{"compound": "adsorbate-free Ge(001)-(2×1) strained biaxially by −3.0% in the surface plane", "system": "reaction Si2H6(g) → SiH3* + SiH3* (dissociative adsorption; the two halves go to the two atoms of one dimer) at whichever two nearby dimer atoms give the lowest path (bare Ge and bare Ge), 2.41 nm² surface cell", "method": "r²SCAN+rVV10", "remark": "not checked against measurements", "adsorption energy before reaction (negative if bound) [eV]": -0.54, "reaction energy from separated reactants to product [eV]": -1.94}
{"compound": "purple plague", "space_group": "Fm-3m", "system": "interstitial P, ground-state site, P displaces host Au from its site, 8-fold Al coordination, ejected Au off the lattice, P from gaseous P2", "method": "r²SCAN", "remark": "not checked against measurements; the lowest interstitial has a host atom off its site, which may take a high barrier to reach; in the undisturbed crystal it would dissolve less, bind to vacancies more strongly and perhaps move faster", "heat of solution without zero-point correction [eV]": 0.78, "solution energy E_sol including zero-point energy [eV]": 0.79}
{"compound": "antipolar orthorhombic (Pbca) ZrO2 with Ge on 3.12% of the cation sites and Ti on 3.12% of the cation sites", "system": "stress-free, one quasi-random Zr30GeTiO64 cell", "method": "LDA", "remark": "not checked against measurements", "min(a_pc, b_pc, c_pc) [angstrom]": 4.972, "second-longest pseudocubic lattice parameter [angstrom]": 5.015, "longest edge of the pseudocubic cell [angstrom]": 5.187}
{"compound": "CdS", "space_group": "F-43m", "system": "in tension along [100], other stresses relaxed", "method": "r²SCAN", "remark": "past the first instability in r2SCAN", "transverse strain along [010] at 25% tensile strain [%]": -8.8, "transverse strain along [010] at 27.5% tensile strain [%]": -9.3, "transverse strain along [010] at 30% tensile strain [%]": -9.9, "transverse strain along [010] at 32.5% tensile strain [%]": -10.3, "transverse strain along [010] at 35% tensile strain [%]": -10.7, "transverse strain along [010] at 37.5% tensile strain [%]": -11.1}
{"compound": "amorphous multicomponent oxide with In, Ga and Zn cations in a mole ratio of 3:1:1", "system": "Ga atom (bonded to 5 O; 2.58 Å from the defect) at an O vacancy holding two H (charge +2; as one H on metal and a hydroxyl; the missing O was bonded to 4 In; nearest metals In at 2.1 Å, In at 2.5 Å, In at 2.6 Å, In at 3.1 Å and In at 3.7 Å)", "method": "r²SCAN", "remark": "such values missed their lab check; a learned potential made the glass", "nuclear quadrupole coupling constant C_Q of ⁷¹Ga [MHz]": 24.8, "quadrupole asymmetry parameter η": 0.41}
{"compound": "Mo(CO)6(ads) → Mo(CO)5(ads) + CO(ads) on Si-terminated MoSi2(112) (tetragonal phase) precovered with 3.6×10¹⁴ N(CH3)2 per cm²", "system": "surface cell area 1.65 nm²", "method": "optB88-vdW//rev-vdW-DF2", "remark": "the same calculation in rev-vdW-DF2 missed its lab check on clean surfaces' barriers", "forward activation barrier from the adsorbed reactant [eV]": 1.74, "TS energy vs. gas-phase reactant [eV]": 1.13}
{"compound": "fluorinated hexagonal La2O3(0001), with 15.0 F per nm²", "system": "band of the antisymmetric La-F stretch of F bonded to three La (mixed with the antisymmetric La-F stretch of F bonded to four La; La-F stretch of F bonded to three La; 4 modes per cell), cell area 1.2 nm²", "method": "rev-vdW-DF2", "remark": "not checked against measurements; one of several forms of this termination; less sure, as it couples to atoms that were held", "per-cell infrared absorption intensity for light polarized normal to the surface [km/mol]": 2.0}
{"compound": "(10-10) surface of AlN with one OH bonded to each outermost aluminum atom and one H to each outermost nitrogen atom", "system": "etch step *Al + *OH + HF(g) + H2O(g) → *Al-F + H2O(g) + H2O(g) (HF turning OH into H2O, with H2O as the proton's relay), 0.93 nm² surface cell", "method": "HSE06-D3(BJ)//r²SCAN+rVV10", "remark": "not checked against measurements; the surface is metastable, as it has a lower form", "coadsorption energy E_coads of both reactant molecules (negative = bound) [eV]": -1.18, "reaction energy from separated reactants to separated products [eV]": -0.38, "ΔE_rxn (separated reactants → separated products, best site found) [eV]": -0.38, "ΔE (separated reactants → adsorbed products) [eV]": -1.26, "energy change on desorption of both gaseous product molecules [eV]": 0.88}
{"compound": "amorphous Ga-Zn oxide (Ga:Zn = 5:1)", "system": "O atom (bonded to 3 Ga; 3.12 Å from the defect) at an O vacancy with one H 3.9 Å away (charge +1; as H on metal; the missing O was bonded to 3 Ga; the metals nearest to the vacant site are Ga at 1.8 Å, Ga at 2.1 Å, Ga at 2.4 Å, Ga at 2.9 Å and Ga at 3.2 Å)", "method": "r²SCAN", "remark": "such values missed their lab check; a learned potential made the glass", "¹⁷O C_Q [MHz]": 5.85, "quadrupole asymmetry parameter η": 0.33}
{"compound": "NbSi2", "space_group": "P6222", "system": "free-standing 0.78 nm thick (10-11) film, 20 atomic layers, both faces Si-terminated and cut 0.67 Å above the next Si layer", "method": "PBEsol + non-self-consistent spin-orbit coupling on rescaled r²SCAN geometries", "remark": "partly reconstructed from the ideal cut", "Fermi-level DOS per atom [states/(eV atom)]": 0.289}
{"compound": "nickel", "space_group": "Fm-3m", "system": "[011] step on the (100) surface, no reconstruction, monolayer-high, from the (11 -1 1) vicinal surface with 13.5 Å wide terraces", "method": "RPBE on rescaled PBEsol geometries", "remark": "such dipoles came out smaller than the few measured ones", "step dipole moment per repeat unit (positive when it reduces the work function) [D]": 0.071}
{"compound": "4H-silicon carbide", "system": "complex of B substituting for C and S substituting for C, 4H polytype, charge 0, spin 1/2, on the hexagonal site of C and the quasi-cubic site of C, about C1 symmetry, nucleus: Si with 4 C at 1.88 to 1.89 Å, 2.72 Å from the atom with the most spin", "method": "DD-PBE0 on HSE06 geometries", "remark": "probably depends on the cell's size; rough, as it's sensitive to the k-mesh; the isotropic part lacks core polarization", "²⁹Si a_iso [MHz]": -31.4, "anisotropic HF interaction constant b for ²⁹Si (defined by A∥ = a + 2b) [MHz]": -1.74}